Ta2Nb2TiN5 in P-6m2 / DFT (PBEsol) / formation enthalpy: -1.42 eV atom⁻¹
Pb₃Mg₂Se₂Te₃ in No. 71 / DFT (PBEsol) / formation enthalpy: -0.62 eV atom⁻¹